Simulation summary

Compound	Space group	Functional	Calculated minimum direct band gap [eV]
LuSc<sub>2</sub>Ga<sub>2</sub>N<sub>5</sub>	R-3m	r2SCAN+D3(BJ)	1.905